{"formula": "Ga4AlAs3Sb2", "sg": "Imm2", "case": "+0.75% biaxial strain in the (100) plane", "xc": "PBEsol", "volume [Å³/atom]": 25.3}
{"formula": "Zr5C4", "sg": "R-3m", "xc": "r²SCAN", "lattice constant a [Å]": 3.349, "lattice constant c [Å]": 40.50, "density [g/cm³]": 6.385, "mean distance to the nearest neighbour [Å]": 2.293}
{"formula": "Co4Al3Si", "sg": "P4/mmm", "case": "at 10 GPa", "xc": "r²SCAN", "volume [Å³/atom]": 10.6}
{"formula": "Y2MnCuSi4", "sg": "Amm2", "case": "on the lattice of La2MnCuSi4", "xc": "PBEsol+DMFT", "largest lasting moment of a d shell in the paramagnet [μB]": 1.679, "largest instantaneous moment of a d shell [μB]": 2.396, "mass enhancement of the quasiparticles": 2.476}
{"formula": "InPbSb", "sg": "P6_3mc", "case": "+3% biaxial strain in the (0001) plane", "xc": "r²SCAN", "strain normal to the (0001) plane [%]": -2.592}
{"formula": "BaMn2Al2", "sg": "I4/mmm", "case": "on the lattice of BaMn2Sn2", "xc": "r²SCAN", "magnetic moment [μB/atom]": 0.00}
{"formula": "LaCr2SiGeC", "sg": "P4mm", "xc": "r²SCAN", "bulk modulus [GPa]": 132}
{"formula": "Cu5In2Sn2", "sg": "P-3m1", "case": "at 0.5 GPa", "xc": "PBEsol", "volume [Å³/atom]": 18.4}
{"formula": "cubic BaTiO3", "sg": "Pm-3m", "xc": "PBEsol", "median energy of the optical transitions [eV]": 6.082}
{"formula": "In4Ga2P3As3", "sg": "P3m1", "xc": "PBEsol", "bulk modulus [GPa]": 64}
{"formula": "C5H4N2Se2", "sg": "P2_1/m", "case": "-1% biaxial strain in the (010) plane", "xc": "r²SCAN+D3(BJ)", "energy relative to the unstrained cell [meV/atom]": 0.491, "mean in-plane stress, positive in tension [GPa]": -0.695}
{"formula": "Ba2CaTe3", "sg": "P-3m1", "xc": "OFR2", "electron effective mass [m_e]": 0.37}
{"formula": "GaBN2", "sg": "P-6m2", "case": "at 1 GPa", "xc": "rev-vdW-DF2", "calculated band gap [eV]": 1.19}
{"formula": "Ni2CuGa", "sg": "P4/mmm", "case": "on the lattice of Ni2CuSn", "xc": "PBEsol", "magnetic moment [μB/atom]": 0.00}
{"formula": "ScHf2As", "sg": "Cmcm", "xc": "r²SCAN", "bulk modulus [GPa]": 111}
{"formula": "In3Ga3NP4As", "sg": "P1", "case": "+1.5% biaxial strain in the (010) plane, other dimensions held", "xc": "r²SCAN+D4", "energy relative to the unstrained cell [meV/atom]": 5.827, "mean in-plane stress, positive in tension [GPa]": 2.847}